Calculated properties

With transition-state theory on r2SCAN+rVV10, we obtain for isopropoxodimethylaluminium adsorbed on a full inhibitor layer of (dimethylamino)trimethylsilane (bound by SiMe3(NMe2) → SiC5H14N* + ½ H2; 2.0 per nm²) on bare (110) face of tungsten (1.48 nm² surface unit cell, gas-phase pressure of 10 Pa) (remark: not checked against measurements; with estimated vibrations) a log10 of the equilibrium fractional coverage of the molecular (non-dissociated) precursor state at 250 °C, ignoring its reactions of -8.7. Calculations on the loss of one Cl atom from adsorbed AlCl3 to the Rh(211) surface, leaving AlCl2* and Cl* with optB88-vdW//rev-vdW-DF2 (remark: this method puts whole depositions too far uphill) yield a reaction energy with each species adsorbed separately of -0.38 eV. Calculations on the reaction of Al(CH3)2Cl with HCOOH to form Al(HCOO)(CH3)Cl and CH4 in the gas phase with collision theory for hard spheres 5 Å across (remark: not checked against measurements; no saddle was found, and the real rate may be far lower) yield a log10 of an upper limit on the rate constant (cm³ molecule⁻¹ s⁻¹) at 100 °C in the high-pressure limit of -9.4, a log10 of an upper limit on the rate constant (cm³ molecule⁻¹ s⁻¹) at 200 °C in the high-pressure limit of -9.3, a log10 of an upper limit on the rate constant (cm³ molecule⁻¹ s⁻¹) at 300 °C in the high-pressure limit of -9.3 and a log10 of an upper limit on the rate constant (cm³ molecule⁻¹ s⁻¹) at 400 °C in the high-pressure limit of -9.3. With TASK on r2SCAN geometries, we obtain for the ISF lying in the (111) plane of indium arsenide (F-43m) (3% tensile strain normal to the plane, including the work done against the constant normal stress, periodic repeat of 51 Å) (remark: not checked against measurements; a shift away from the gap comes only from the repetition) a computed bandgap narrowing of -0.006 eV, a valence band maximum relative to that of the perfect crystal of 0.005 eV and an E_CBM − E_CBM(perfect crystal) of 0.011 eV. With rev-vdW-DF2, we obtain for the band of the Si-H stretch of SiH bonded to Cl and two Si (one mode per cell) at the reacting site before the step Cl* + H* → HCl(g) (with one atom from each of two neighbouring top atoms that aren't dimerised (SiH-Cl and GeH-H); each site atom also has an outer H) on otherwise H-covered Si(001)-2×1 (2.4 nm² cell) a mean bond distance of the stretching bonds of 1.503 Å. With r2SCAN meta-GGA, we obtain for one absorbed water molecule (undissociated or split into a hydroxyl pair) in amorphous InGaZnO4 at a reduced mass density of 4.75 g/cm³ (at a site beside a void where it rests at charge 0 as two hydroxyls, with O bonded to Zn at 2.08 Å, In at 2.22 Å, Zn at 2.23 Å, and O bonded to Zn at 2.01 Å, In at 2.36 Å, In at 2.37 Å, Fermi level at the conduction band minimum, against water vapour) (remark: a learned potential made the glass; not checked against measurements, and a related check on crystals missed; without dispersion; one site in one model) an energy of formation for charge state 0 of -1.68 eV. With r2SCAN ΔSCF on r2SCAN+rVV10 geometries, we obtain for a surface Ni atom (bonded to 4 Si, and to 2 C of the adsorbate; 0.2 Å above the adsorbate-free surface's top heavy atom) beside intact adsorbed benzene on bare NiSi(010), in the setting Pnma, whose b is the shortest axis (coverage 0.89 per nm²) (remark: its lab check passed, but had no case like this; the thin slab distorts; the surface is metastable, as it has a lower form) a Ni 2p3/2 CLS relative to the substrate component of -0.57 eV, an initial-state term of ΔE_B(Ni 2p3/2) relative to the substrate line of -0.61 eV and a Ni 2p3/2 core-level shift from the substrate line (final-state part only) of 0.04 eV. Calculations on the band of the O-H stretch of hydrogen-bonded OH bonded to Mo and Si (one mode per cell) at the reacting site before the step O-H* + O-MoCl4* → (O)2MoCl3* + HCl (earlier: MoCl5 binds at O-H and loses Cl as HCl) on amorphous SiO2 surface model (OH coverage = 4.1 nm⁻²) (1.5 nm² surface cell) with DFT (PBEsol) (remark: one small patch, and a learned potential made the glass) yield a mean bond distance of the stretching bonds of 1.017 Å. With r2SCAN (VASP), we obtain for gallium on a germanium site at a coherent twin boundary (CTB) on (111) in germanium (Fd-3m) (q = 0, with its own carrier (heavy-doping limit), referenced to the same site in the bulk) (remark: not checked against measurements) a segregation energy in a hexagonally stacked layer 1.2 Å from the fault centre of -0.002 eV, a site energy ΔE in a cubic (ABC) stacking environment, 2.1 Å from the central plane of the planar defect of 0.002 eV, a site energy ΔE in a cubic (ABC) stacking environment, 4.5 Å from the central plane of the planar defect of -0.004 eV and a site energy ΔE in a cubic (ABC) stacking environment, 5.3 Å from the central plane of the planar defect of -0.001 eV. Calculations on a vacancy on the O sublattice at the 180° ferroelectric domain wall on (100) in polar orthorhombic (Pca2₁) HfO2 (wall without tetragonal-mode reversal or polar-layer shift, moving with O kept inside its metal tetrahedron, one q = 0 defect per 51 Å² of wall, located at (0.25, 0.75, 0.25) in the non-polar parent cell, 3-fold O site) with LDA on r2SCAN+rVV10 geometries (remark: not checked against measurements; depends on the cell's width) yield a domain-wall motion barrier without the defect, for the same wall area of 0.316 eV. Calculations on an H atom (neighbours Zn at 1.74 Å (which has 4 O), Zn at 1.76 Å (4 O); nearest O at 2.30 and 2.36 Å) with the most spin in its sphere at interstitial H (charge 0; as H on metal; nearest metals Zn at 1.7 Å, Zn at 1.8 Å, In at 3.0 Å, In at 3.1 Å and Zn at 3.2 Å) in amorphous oxide of In and Zn in the atomic ratio 1:1 with LAK on r2SCAN geometries (remark: a learned potential made the glass; the structure isn't a minimum in HSE06; this form is never the stable one in HSE06) yield a local s spin magnetization inside the PAW sphere of 0.175 electrons. Calculations on the loss of one H atom from adsorbed CH2NH2 to the Ni(111) surface, leaving CHNH2* and H* with harmonic transition-state theory on rev-vdW-DF2 (remark: this method missed its lab check on barriers) yield a log10 of the forward rate coefficient in s⁻¹ at 200 °C of 8.0, a log10 of the forward rate coefficient in s⁻¹ at 300 °C of 8.8, a log10 of the forward rate coefficient in s⁻¹ at 400 °C of 9.4 and a log10 of the reverse reaction rate per site in s⁻¹ at unit coverages and 300 °C of 7.9. Calculations on an isolated pair of neutral Zn and Rh atoms (lowest electronic state found, positive if the Rh end is positive) with scalar-relativistic r2SCAN yield an electric dipole moment at an internuclear distance of 0.3 Å of -1.21 D, an electric dipole moment at an internuclear distance of 0.35 Å of -0.37 D, an electric dipole moment at an internuclear distance of 0.4 Å of 0.45 D, an electric dipole moment at an internuclear distance of 0.45 Å of 0.61 D, an electric dipole moment at an internuclear distance of 0.5 Å of 1.64 D and an electric dipole moment at an internuclear distance of 0.6 Å of 1.28 D. Calculations on a free-standing (110) slab, 0.34 nm thick, of PtAl (P2_13) (6 atomic planes, both surfaces ending in Al 0.65 Å above the adjacent Al/Pt plane as cut, [1-10] transport direction, at 300 K) with PBEsol + non-self-consistent spin-orbit coupling on rescaled r2SCAN geometries (remark: not checked against measurements) yield a width-normalized ballistic conductance of 2.35 G₀/nm, a ballistic conductance per unit cross-sectional area of 0.529 ×10¹⁵ S/m², a per-area ballistic conductance ratio (G/A)/(G/A)_bulk of 2.65 and a CRTA conductivity divided by the bulk value at identical τ of 2.01. Calculations on a Zn atom (bonded to 4 O; 2.59 Å from the defect) at interstitial H (charge -1; as a hydroxyl; nearest metals Zn at 2.6 Å, In at 2.7 Å, In at 2.7 Å, In at 2.8 Å and Zn at 3.0 Å) in amorphous indium gallium zinc oxide with an atomic ratio of In:Ga:Zn = 2:1:2 with LAK on r2SCAN geometries (remark: such values missed their lab check; a learned potential made the glass; metals trap two of the electrons, and in HSE06 such forms are almost never as stable as charge +1; includes a lasting rearrangement of the glass) yield a C_Q(⁶⁷Zn) of -18.9 MHz. With r2SCAN molecular dynamics, we obtain for one impact of a neutral 14 eV Ar atom on (0001) plane of graphite (impact at 60° to the surface normal on a slab at 0 K, incoming line at perpendicular distances of 1.80 and 0.95 Å from two uppermost C atoms, depth positive below the highest host atom and negative above) (remark: one trajectory, not a mean) a projectile d_NN (t = 1.3 fs) of 3.48 Å, a projectile d_NN (t = 9.2 fs) of 3.19 Å, a projectile d_NN (t = 17.1 fs) of 2.86 Å, a projectile d_NN (t = 25.1 fs) of 2.50 Å, a projectile d_NN (t = 33.4 fs) of 2.35 Å and a projectile d_NN (t = 42 fs) of 2.34 Å.